## Bi2OS2 (space group C2/m)
rVV10 results
atomic volume: 24 Å^3/atom